First-principles data

According to r2SCAN+rVV10, Sr2Ca2GeTe2 (Fdd2) has a shear modulus μ of 21 GPa and a modulus of elasticity in tension of 52 GPa.
At the G0W0 from r2SCAN, with the vacuum from r2SCAN level, monoclinic Cs3BS3(100) (P2_1/c) shows an electron affinity from one-shot GW of 0.18 eV and a G0W0 ionization potential of the most stable surface of 4.75 eV.